Calculated properties

compound & system & theory & remark & length of the Br–Ti bond [Å] & Br–Ru bond length to the surface [Å] & perpendicular height above the outermost heavy atom of the adsorbate-free substrate [Å] \\
\hline
clean (110) surface of RuAl & Br atom (bonded to Ti, and to Ru of the surface; one of 4 alike) of intact adsorbed TiBr4, surface concentration Γ = 1.00 nm⁻² & r²SCAN+rVV10 & partly dissociated, with a bond stretched by over 18%; at best metastable, as a reacted form is lower & 2.56 & 2.61 & 2.7 \\